Ge7Si (No. 115) by B3LYP (remark: doubtful: the k-mesh, or the interpolation on it, may be too coarse) => calculated direct band gap 1.460 eV
InLu5N6 (C2/m) by GGA-PBEsol => calculated direct band gap 1.268 eV